Computed values

Compound & Space group & Case & Method & Remark & Result \\
\hline
bixbyite In2O3 & - & oxygen vacancy neighboring a substitutional hafnium impurity at the indium site (VO–HfIn), on the In site with 6 O neighbours at a mean 2.19 Å, net spin 0 μB at charge +3 and 1 μB at charge +2 & DD-r2SCAN & the pair isn't bound at some charges; the host also self-traps holes; such values missed their lab check & vertical emission energy for recombination of a valence band hole with the defect in charge state +2 1.94 eV \\
OH-terminated α-Al2O3(1-102) with terminal and bridging OH densities of 4.1 and 4.1 nm⁻², respectively & - & C atom (in C2H5S; bonded to 2 H, C and S) of reacted EtSH (split into C2H5S (on Al) and H (on O)), coverage 0.82 per nm² & PBEsol ΔSCF on r2SCAN+rVV10 geometries & its lab check passed, but had no case like this; other products may be lower & C 1s core ionization energy (relative to the vacuum level of the surface with no adsorbate, calibrated using one experimental peak) 289.98 eV \\
thermal ALD cycle HfF4 → purge → NH3 → purge → H2 → purge for HfN on the Hf/N-terminated (100) surface of HfN & - & doses: 10 Pa for 2 s then 100 Pa for 10 s then 100 Pa for 10 s, with 5 s purges & a mean-field microkinetic model on r2SCAN+rVV10//rev-vdW-DF2 (worse than guessing on published processes) & this model missed its lab check; the model lacks some of a nitride's states, so a lack of growth may be false; no growth of HfN; that may be false, as this functional puts deposition too far uphill & net GPC (Hf, 100 °C) 0.00 atoms/nm²; net GPC (N, 100 °C) 0.00 atoms/nm²; net GPC (Hf, 200 °C) 0.00 atoms/nm²; net GPC (N, 200 °C) 0.00 atoms/nm²; net GPC (Hf, 300 °C) 0.00 atoms/nm²; net GPC (N, 300 °C) 0.00 atoms/nm² \\
cluster of 5 bismuth atoms on the tungsten (110) surface with half a monolayer of oxygen ordered (2×1) in threefold hollow sites & - & lowest form found, unreacted with the surface & DFT (PBEsol) & the same calculation in r2SCAN+rVV10 missed its lab check; a larger cell may hold a lower, longer shape; the flat form isn't level & dissociation energy for loss of one atom as an isolated adatom -0.09 eV \\
reaction Mo(CH2CHCH2)Cp(CO)2* → MoCp(CO)2* + CH2CHCH2* on Mo(110) precovered with 4.6 O per nm² & - & 1.75 nm² cell & harmonic transition-state theory on r2SCAN+rVV10//rev-vdW-DF2 & the same calculation in rev-vdW-DF2 missed its lab check on clean surfaces' barriers; may be too fast, as any rise to the separated fragments isn't counted & log10(k_f/s⁻¹) at 200 °C 7.0; log10(k_f/s⁻¹) at 300 °C 8.0; log10(k_f/s⁻¹) at 400 °C 8.7 \\
baddeleyite (ZrO2) & - & oxygen self-interstitial neighboring a substitutional hafnium impurity at the zirconium site (O(i)–Hf(Zr)), charge +1, spin 1/2, about C1 symmetry, nucleus: O with 3 Zr at 2.07 to 2.15 Å and 1 O at 2.23 Å, 2.23 Å from the atom with the most spin & hybrid DFT (HSE06) & this charge is never the stable one & p contribution to the site's PAW-sphere spin magnetisation 0.156 electrons \\
HfZrO4 & Pc & Al on Zr's site next to interstitial H, polar orthorhombic phase, Hf and Zr in alternate (001) planes, charge +1, spin 1/2, about C1 symmetry, nucleus: Zr with 7 O at 2.04 to 2.25 Å, 2.04 Å from the atom with the most spin & hybrid DFT (HSE06) & a lower, rearranged state exists; the isotropic part lacks core polarization & ⁹¹Zr dipolar hyperfine term T (A∥ = a_iso + 2T) 0.65 MHz \\
luzonite Ga3AlAs4 & P-43m, cubic & substitutional calcium impurity at the aluminum site (CaAl), an ordered alloy & r2SCAN with HSE06 band edges + a polaron self-interaction correction & not converged with the cell's size; may be too deep; this method missed its lab check & acceptor ionization energy (0/-1) 0.32 eV; transition level ε(0/-1) measured down from the CBM 1.35 eV \\
the reaction H2* → 2 H* on Si-terminated PtSi(011) (axes b < a < c) precovered with 15.8 Si per nm² & - & 1.58 nm² cell & RPBE//rev-vdW-DF2 & the search may have missed a lower arrangement of the layer; the clean surface was searched harder than the layer & transition-state energy relative to that on the clean surface, both referenced to the gas phase 0.29 eV \\
elementary step Si2H6* → SiH3SiH2* + H* on the Si-precovered (7.6 per nm²) Si-terminated IrSi(011) surface, axes b < a < c & - & 1.57 nm² cell & rev-vdW-DF2 & this method missed its lab check on clean surfaces' barriers; it binds differently on the clean surface & transition-state energy relative to that on the clean surface, both referenced to the gas phase -0.09 eV \\
a-In-Ga-O (cation ratio In:Ga = 1:5) & - & O atom (neighbours Ga at 1.83 Å (which has 4 O), Ga at 1.92 Å (5 O), In at 2.14 Å (5 O); 2.6 Å from the defect) at an O vacancy holding one H (charge +1; as H on metal; the missing O was bonded to 1 In and 2 Ga; nearest metals Ga at 2.0 Å, In at 2.1 Å, Ga at 3.0 Å, Ga at 3.1 Å and Ga at 3.6 Å) & DFT (r2SCAN) & such values missed their lab check; a learned potential made the glass & ¹⁷O QCC (C_Q) 6.61 MHz; EFG tensor asymmetry 0.41 \\
amorphous InGaZnO_x (In/Ga/Zn molar ratio 3/1/1) & - & O atom (bonded to 1 In, 1 Ga and 1 Zn; 3.39 Å from the defect) at an O vacancy holding one H (charge +1; as H on metal; the missing O was bonded to 4 In; nearest metals In at 2.1 Å, In at 2.3 Å, In at 2.3 Å, In at 2.5 Å and In at 3.1 Å) & DFT (r2SCAN) & such values missed their lab check; a learned potential made the glass & ¹⁷O QCC (C_Q) 4.33 MHz; EFG tensor asymmetry 0.52 \\
diffusion of the interstitial H along the coincidence interface of tetragonal MoSi2(110) with Ti-terminated TiN(111) & - & matched at 4:9 surface cells, rotated by 0.1°, TiN strained by 0.9% and 0.6% & DFT (PBEsol) & the same calculation in r2SCAN missed its lab check; an idealized interface & segregation energy relative to the same defect in bulk MoSi2 (negative = favourable) -1.26 eV \\
Ge_Ti defect 4.5 Å below the Ti(0001) surface & - & - & rev-vdW-DF2 & magnetic, but relaxed without spin & h_Ge above the clean-surface top atomic plane -4.51 Å; off-center displacement of Ge 0.02 Å; Ge–Ti nearest-neighbour distance 2.79 Å; atoms-in-molecules (AIM) charge of germanium -1.67 e; maximum relaxation distance of any host atom 0.22 Å \\
hydrogen-passivated (2×1) reconstruction of the germanium (001) surface, outside the reaction site & - & reaction PH2* + H* → PH* + H2(g) (elimination from an adsorbed fragment; the group's H leaves with the other site's H) at the two atoms of one dimer (Ge-PH2 and Ge-H), 2.56 nm² cell & r2SCAN+rVV10 & not checked against measurements & energy of reaction to the separated products, best of the sites examined 1.07 eV \\
Br-substituted bixbyite Y2O3(111) (initially bare, 0.5 O nm⁻² replaced, 2 Br for each) & - & reaction O(surface) + 2 HBr(g) → 2 Br(surface) + H2O(g), 1.94 nm² cell & RPA@PBEsol//r2SCAN+rVV10 & not checked against measurements & mean ΔE_rxn from zero up to this coverage -3.89 eV \\
4H-SiC & P6_3mc, hexagonal & hydrogen in an interstitial position neighboring a silicon-on-carbon antisite defect (H(i)–Si(C)), on the quasi-cubic site of C, net spin 1 μB at charge 0 and 0 μB at charge -1, in a metastable form at charge 0 & DD-r2SCAN & one charge is never the lowest (negative U); such values missed their lab check & emission linewidth at 0 K for electron capture by the 0 charge state 0.39 eV; PL band width W(0 K) for hole capture by the -1 state 0.35 eV \\
InAlP2 & P-4m2, tetragonal & substitutional arsenic impurity at the phosphorus site (AsP) & r2SCAN with HSE06 band edges & - & single stable charge state of the dopant 0.00 e \\
6-atom Re nucleus on an Ag(111) substrate & - & unreacted with the surface & r2SCAN+rVV10 & this method missed its lab check & E(heaped or upright) − E(flat-lying) -1.14 eV \\
the gas-phase dissociation WCl5(NHtBu)⁺ → WCl4(NHtBu) + Cl⁺ & - & - & ωB97M-V//ωB97X-D3(BJ) & not checked against measurements; the ion is at best metastable & 0 K dissociation energy 5.94 eV \\
interstitial F near the a-HfO2/a-InGaZn4O7 interface & - & 4.6 Å into the amorphous HfO2 from interface 1, bonded to 2 Hf at charge +1, bonded to 3 Hf at charge -1 & hybrid DFT (HSE06) & one site in one model; a metastable level; includes a wider rearrangement of the stack; this method missed its lab check & E(0/-1) − E_V, with E_V of amorphous InGaZn4O7 1.25 eV; thermodynamic transition level (0/-1), energy below the conduction band minimum of amorphous InGaZn4O7 1.23 eV; E(0/-1) − E_V, with E_V of amorphous HfO2 1.08 eV; thermodynamic transition level (0/-1), energy below the conduction band minimum of amorphous HfO2 4.47 eV \\
wurtzite AlN & P63mc & Zn on Al's site next to Zn on Al's site, in its lowest form at each charge & DD-r2SCAN & the spin is unsure; not checked against measurements & relaxation volume in charge state +1 with the Fermi level at the valence band maximum 8.3 Å^3; relaxation volume ΔV_rel of the +1 charge state, Fermi energy at the conduction band edge 15.3 Å^3; linear strain dependence of the formation energy under in-plane biaxial tension on (001), defect charge +1, Fermi level pinned at the valence band edge -134 meV/%; strain derivative of the defect formation energy for uniaxial stress along [100] (tensile strain positive), charge state +1, E_F at the VBM, minimum over defect orientations -76 meV/%; max ∂E_form/∂ε for [100] uniaxial stress, tension positive, maximum taken over orientations, charge state q = +1, ε_F = VBM 8 meV/% \\
aqueous acid–base equilibrium [As(C3H3O4)(OH)2] ⇌ H⁺ + [As(C3H2O4)(OH)2]⁻ & - & ligand, in any protonation state: malonate & ωB97M-V/SMD//B3LYP-D4 with 12 explicit outer waters & this method missed its lab check; the method's mean absolute error on like measurements is 1.6 log units & pK_a at 25 °C 1.9; standard free energy of reaction (ΔG°_r, 25 °C) 10.6 kJ/mol \\
beta-Si3N4 & - & substitutional titanium impurity at the silicon site neighboring a substitutional magnesium impurity at the silicon site (TiSi–MgSi), charge -1, spin 1/2, about C1 symmetry, nucleus: N with 2 Si at 1.74 Å and 1 Mg at 2.02 Å, with the most spin & r2SCAN on HSE06 geometries & in a test radical the isotropic part was over 25% off the all-electron value & ¹⁴N isotropic hyperfine coupling constant 42.6 MHz; ¹⁴N anisotropic hyperfine constant b (A∥ = a + 2b) 33.9 MHz \\